According to PBE0-D3(BJ)//ωB97X-D3(BJ), gaseous SiH2(NMe3) (name: dihydrido(trimethylamine)silicon) (remark: not checked against measurements; the ion is at best metastable; a dipole-bound anion wouldn't show in this basis) has an EA_ad (anion is a loosely bound fragment complex) of -0.03 eV.

At the r2SCAN-D4//ωB97X-D3(BJ) level, gaseous Sc(NH2)3 (name: triamidoscandium) (remark: not checked against measurements; the ion is at best metastable) shows an adiabatic electron affinity E_ea of 0.15 eV and a VDE (anion) of 0.42 eV.

At the ωB97M-V//ωB97X-D3(BJ) level, gaseous CF2ClCFCl (remark: not checked against measurements) shows an EA_ad (anion is a loosely bound fragment complex) of 2.56 eV.

According to r2SCAN-D4//ωB97X-D3(BJ), gaseous SiF3(Me-amd) (name: (N,N'-dimethylacetamidinato)trifluorosilane) (remark: not checked against measurements; the ion is at best metastable; a dipole-bound anion wouldn't show in this basis) has an adiabatic electron affinity E_ea of 0.05 eV.

According to PBE0-D3(BJ)//ωB97X-D3(BJ), gaseous MoO (name: molybdenum monoxide) (remark: not checked against measurements; a ground state's spin is unsure) has an adiabatic electron affinity E_ea of 0.92 eV and a VDE (anion) of 0.92 eV.

At the r2SCAN-D4//ωB97X-D3(BJ) level, gaseous Mo(OAc)2 (name: bis(acetato)molybdenum) (remark: not checked against measurements; a ground state's spin is unsure) shows an adiabatic electron affinity E_ea of 0.34 eV and a VDE (anion) of 2.47 eV.

According to r2SCAN-D4//ωB97X-D3(BJ), gaseous Si(iBu)F2 (name: difluoro(isobutyl)silicon) (remark: this method's mean absolute error is over its lab check's limit) has an adiabatic electron affinity E_ea of 1.48 eV.

According to PBE0-D3(BJ)//ωB97X-D3(BJ), gaseous Al(allyl)Me2 (name: (allyl)dimethylaluminium) (remark: not checked against measurements; the ion is at best metastable) has an adiabatic electron affinity E_ea of 0.02 eV and a VDE (anion) of 0.94 eV.

At the CCSD(T)//ωB97X-D3(BJ) level, gaseous CO2 (name: carbon dioxide) (remark: not checked against measurements; the ion is at best metastable) shows an adiabatic electron affinity E_ea of -0.55 eV and a VDE (anion) of 0.96 eV.

At the ωB97M-V//ωB97X-D3(BJ) level, gaseous C6H6NO (SMILES Nc1ccc([O])cc1) (remark: not checked against measurements) shows an adiabatic electron affinity E_ea of 1.66 eV.

At the r2SCAN-D4//ωB97X-D3(BJ) level, gaseous Li(allyl) (name: (allyl)lithium) (remark: not checked against measurements; more diffuse functions might bind the anion more) shows an adiabatic electron affinity E_ea of 0.25 eV and a VDE (anion) of 0.26 eV.

According to ωB97M-V//ωB97X-D3(BJ), gaseous CH3NC(CH3)CHC(CH3)N (remark: not checked against measurements) has an adiabatic electron affinity E_ea of 1.84 eV.

At the PBE0-D3(BJ)//ωB97X-D3(BJ) level, gaseous Os(OH)3 (name: trihydroxoosmium) (remark: not checked against measurements; a ground state's spin is unsure) shows an adiabatic electron affinity E_ea of 1.10 eV and a VDE (anion) of 1.25 eV.

At the ωB97M-V//ωB97X-D3(BJ) level, gaseous OSiMe3 (name: trimethylsiloxyl radical) shows an adiabatic electron affinity E_ea of 2.89 eV.

According to ωB97M-V//ωB97X-D3(BJ), gaseous CHCCC (remark: not checked against measurements) has an adiabatic electron affinity E_ea of 3.45 eV.

According to ωB97M-V//ωB97X-D3(BJ), gaseous CH3CH(CH2)OH (remark: not checked against measurements) has an adiabatic electron affinity E_ea of 0.64 eV.